Simulation summary

Formula; Symmetry; Case; Theory; Remark; Energy of substitution [eV]
SnGa2MgN4; I-42m; Sn-site Pb (Pb_Sn), 1 out of 4; GGA-PBEsol; -; 2.0
ordered ZnCl1.5Br0.5; Pmm2; Zn-site Sb (Sb_Zn) (next to 2 Br and 2 Cl), 1 out of 8; r²SCAN+D3(BJ)-ATM; -; 2.8
GaNiMgSr; R3m; Sr-site Ba (Ba_Sr), 1 out of 8; HSE; -; 0.1
PbZrCa2O6; R3; O-site S (S_O) (site 1 of 2), 1 out of 24; r²SCAN+rVV10; -; 3.5
In2Zr9Sc; P4/mmm; In-site Pb (Pb_In), 1 out of 4; MS-B86bl; doubtful: it includes the strain energy of another functional's geometry; 0.2
AlIn6As4Sb3; Cm; In-site Sn (Sn_In) (site 3 of 6), 1 out of 18; r²SCAN+rVV10; doubtful; 0.9
Cd3Zn5Te8; P1; As substituting for Te (site 7 of 8), 1 in 16; N12; doubtful: it includes the strain energy of another functional's geometry; 1.3
inverse Heusler CoFe2Ge; -; Co-site Pd (Pd_Co), 1 out of 8; GGA-PBEsol; -; 0.3